Computed values

Crystal  Space group  Case  Functional  Remark  Result
Mo8TaW2(001) surface  C2/m, #12  17.8 Å film  DFT (LDA)  -  electron work function 3.90 eV
Gd2O7Si2  P21/c, #14  neutral missing oxygen atom (v_O) (site 3 of 4), 44-atom cell  DFT-r2SCAN  -  total spin magnetic moment of the cell 56 μ_B; highest spin moment of any atom 6.923 μ_B
ordered Zr0.5Ti1.5C  P-3m1, #164  phosphorus replacing carbon (P_C) (next to 6 Ti), 1 in 12  DFT-HSE06  -  DOS near E_F (about ±0.4 eV) 0.465 states/eV per atom
Fe5Sb4  Imm2  -  DFT-r2SCAN  -  magnetization M 1.32 μB per atom
ordered Hg0.5Zn0.5O(11-20) surface  R-3m, #166  9.6 Å film  SCAN+rVV10  doubtful: it includes the strain energy of another functional's geometry  specific surface energy 0.70 J/m2
chalcopyrite AgGaSe2  I-42d  Mo substituting for Ga, 1 in 10  r²SCAN+D3(BJ)-ATM  -  substitution energy E_sub 2.34 eV
ordered Ta0.5Nb2.5W(100) surface  I4/mmm, #139  6.9 Å film  DFT-PBEsol  -  DOS near E_F (about ±0.2 eV) 1.119 states/eV per atom
AgPd4Ti3  Pmma, #51  -  DFT-r2SCAN  -  DOS near E_F (about ±0.4 eV) 0.708 states/eV per atom; spin polarisation in the vicinity of the Fermi level 18.07 %; highest spin moment of any atom 0.697 μ_B
PdAu2Sn2  C2/c  -  rev-vdW-DF2  doubtful: it includes the strain energy of another functional's geometry  enthalpy of formation -0.14 eV per atom
FeO6Ra2Ta  Fm-3m, #225  neutral missing oxygen atom (v_O), 40-atom cell, from the pure elements  MS1  not the ground state; doubtful: it includes the strain energy of another functional's geometry  formation enthalpy 3.72 eV
TaMoIr2  P4/mmm  neutral Ir vacancy, 32-atom cell, from the pure elements  DFT-r2SCAN  -  formation enthalpy 3.70 eV
SeTi  Cmme, #67  -  r²SCAN+D3(BJ)  -  DOS near E_F (about ±0.4 eV) 0.645 states/eV per atom